Computed values

compound  symmetry  case  functional  ion-clamped dielectric constant passed to AMSET
Cu3TaTe4  P-43m  temperature: 300, bands: hse06, carriers: electrons, doping: 19  perturbation theory (r²SCAN)  8.4
RbAuS  Cmcm  temperature: 300, bands: hse06, carriers: holes, doping: 19  perturbation theory (r²SCAN)  4.2
InGeSbO6  P4_2nm, no. 102  temperature: 300, bands: hse06, carriers: holes, doping: 19  perturbation theory (r²SCAN)  4.2
SmAgSe2  P3m1, no. 156  temperature: 300, carriers: holes, doping: 19  perturbation theory (PBEsol)  9.1
ordered In0.5Al0.5I2  I4_1/a, no. 88  temperature: 300, bands: hse06, carriers: holes, doping: 19  perturbation theory (r²SCAN)  4.7
KY2CuS4  Cmcm, no. 63  temperature: 300, bands: hse06, carriers: holes, doping: 19  perturbation theory (r²SCAN)  5.8
HfGeTe4  Cmc2_1, no. 36  temperature: 600, bands: hse06, carriers: holes, doping: 19  perturbation theory (r²SCAN)  13.3
CsBi2Br7  P-1, no. 2  -  perturbation theory (r²SCAN)  4.3
Cu2Mg2Se3  R-3m, no. 166  temperature: 300, bands: hse06, carriers: holes, doping: 19  perturbation theory (r²SCAN)  7.6
Li6BeO4  P4_2/nmc, no. 137  temperature: 300, bands: hse06, carriers: holes, doping: 19  perturbation theory (r²SCAN)  2.8
LiCoSeS  P3m1, no. 156  temperature: 300, bands: hse06, carriers: holes, doping: 19  perturbation theory (r²SCAN)  12.9
Mg2GeO4  P4122  temperature: 300, bands: hse06, carriers: electrons, doping: 19  perturbation theory (r²SCAN)  3.1
Mg2SnO4  P4_122, no. 91  temperature: 300, bands: hse06, carriers: electrons, doping: 19  perturbation theory (r²SCAN)  3.3
BeICl  P4_2/nmc, no. 137  temperature: 300, bands: hse06, carriers: holes, doping: 19  perturbation theory (r²SCAN)  3.4
Ge2SbP3  Pnma  temperature: 300, bands: hse06, carriers: holes, doping: 19  perturbation theory (r²SCAN)  10.6